DFT results

ordered CuInTe0.5S1.5 [C2, No. 5] by r²SCAN + spin-orbit coupling (remark: The undoped crystal's own electrons and holes change the coefficient by 10 μV/K or more up to 10¹⁹ per cm³ at 600 K and up to 10²⁰ at 900 K, and the second set's often at heavier doping and lower temperature too. Those values, of which some even have their sign reversed, hang on the gap, and on giving electrons and holes the same relaxation time. r2SCAN usually makes a gap too narrow. HSE06 gives these bands a gap of 1.01 eV) -> equilibrium electron-hole pair density of the undoped crystal at 300 K 9.4e+15 cm^-3, equilibrium electron-hole pair density of the undoped crystal at 600 K 7.7e+17 cm^-3, equilibrium electron-hole pair density of the undoped crystal at 900 K 4.7e+18 cm^-3
LuLaO3 [R-3, No. 148] by hybrid DFT (HSE06) -> optical permittivity ε_opt 3.87, n 1.97, birefringence Δn 0.043, reflectance in the transparent region below the gap 0.106, αel 9.04 Å³ per formula unit
KLiO [Cmce], electrons by HSE06 + spin-orbit coupling -> (S²σ/τ)_max at T = 300 K 2.9 ×10¹⁰ W/(m K² s), (S²σ/τ)_max at T = 600 K 8.0 ×10¹⁰ W/(m K² s), (S²σ/τ)_max at T = 900 K 14 ×10¹⁰ W/(m K² s)
wolframite-type NbGaO4, electrons as charge carriers by r²SCAN + spin-orbit coupling -> Seebeck coefficient (1e+18 cm⁻³ doping, 900 K) -784 μV K⁻¹, Seebeck coefficient (1e+19 cm⁻³ doping, 900 K) -586 μV K⁻¹, Seebeck coefficient (1e+20 cm⁻³ doping, 900 K) -389 μV K⁻¹, Seebeck coefficient (1e+21 cm⁻³ doping, 900 K) -202 μV K⁻¹
La2Al4O9 [Pbam] by DFT (r2SCAN) -> energy above hull (E_hull) 115 meV per atom, atomisation energy per atom 6.59 eV/atom, mass per unit volume 4.84 g/cm³
rocksalt ZrN by DFT (r2SCAN) -> wavenumber shift per unit pressure of the highest-lying mode 3.7 cm-1/GPa, mode Grüneisen parameter γ of the highest optical phonon 1.98, lowest mode Grüneisen constant from 50 cm-1 upwards 1.98, modulus of volume elasticity 263 GPa; vs lab value: bulk modulus 248 GPa
Zn7Mo [Fm-3m, No. 225], electrons as charge carriers by r²SCAN + spin-orbit coupling (remark: The undoped crystal's own electrons and holes change the coefficient by 10 μV/K or more up to 10²¹ per cm³ at 300 K, up to 10²¹ at 600 K and up to 10²¹ at 900 K, and the second set's often at heavier doping and lower temperature too. Those values, of which some even have their sign reversed, hang on the overlap, and on giving electrons and holes the same relaxation time. HSE06 gives these bands no gap) -> Seebeck coefficient (1e+18 cm⁻³ doping, 300 K) 2 μV K⁻¹, Seebeck coefficient (1e+19 cm⁻³ doping, 300 K) 2 μV K⁻¹, Seebeck coefficient (1e+20 cm⁻³ doping, 300 K) 2 μV K⁻¹, Seebeck coefficient (1e+21 cm⁻³ doping, 300 K) 2 μV K⁻¹
IrAlBr6 [C2, No. 5], evaluated at temperature T = 600 K by r²SCAN+rVV10 -> phonon frequency below which 50% of the heat is carried for a grain size of 100 nm 42 cm^-1, phonon frequency below which 90% of the heat is carried for a grain size of 100 nm 99 cm^-1
Mn6SrO11 [Cmc2_1, No. 36], evaluated at temperature T = 300 K by r²SCAN+U -> median mean free path (MFP) of heat-conducting phonons 21 nm, median vg (heat carriers) 3.4 km/s, median lifetime of heat-carrying phonons 6.0 ps
Ti3O8Se [P1, No. 1], electrons as charge carriers by HSE06 + spin-orbit coupling -> (S²σ/τ)_max at T = 300 K 7.2 ×10¹⁰ W/(m K² s), (S²σ/τ)_max at T = 600 K 15 ×10¹⁰ W/(m K² s), (S²σ/τ)_max at T = 900 K 18 ×10¹⁰ W/(m K² s)
Cr2NiSe4 [C2/m, No. 12], evaluated at temperature T = 300 K by DFT (r2SCAN) -> lattice heat conductivity 4.4 W/(m·K), monoisotopic lattice thermal conductivity 4.5 W/(m·K), phonon thermal conductivity κph in grains of size 100 nm 3.4 W/(m·K), phonon thermal diffusivity 2.1 mm²/s, volumetric heat capacity at constant volume 2.07 MJ/(m³ K), anharmonic phonon line width in % of frequency (heat-capacity-weighted average) 1.3
C8H20BNaO4 [P21212] by r²SCAN+rVV10 and r²SCAN -> frequency of the strongest IR mode 1011 cm^-1, maximum IR mode intensity 800 km/mol, total IR intensity 5233 km/mol, ωLO,max 3105 cm^-1
CoBr2·2H2O [C2/m] by r²SCAN+U+rVV10 -> mean on-site force constant Φii of Co 136 N/m, mean on-site force constant Φii of O 587 N/m, mean on-site force constant Φii of H 264 N/m, mean on-site force constant Φii of Br 63 N/m
AlLiP2S6 [C2/c, No. 15], electrons as charge carriers by r²SCAN + spin-orbit coupling -> Seebeck coefficient (1e+18 cm⁻³ doping, 300 K) -624 μV K⁻¹, Seebeck coefficient (1e+19 cm⁻³ doping, 300 K) -426 μV K⁻¹, Seebeck coefficient (1e+20 cm⁻³ doping, 300 K) -229 μV K⁻¹, Seebeck coefficient (1e+21 cm⁻³ doping, 300 K) -54 μV K⁻¹
LaKO2 [R-3m, No. 166] by DFT (r2SCAN) (remark: without LO-TO splitting) -> highest Γ-point phonon frequency 419 cm^-1
ZnZr3O [Cmcm, No. 63] by DFT (r2SCAN) -> Tc (μ* = 0.10) 2.3 K, Tc (μ* = 0.16) 0.69 K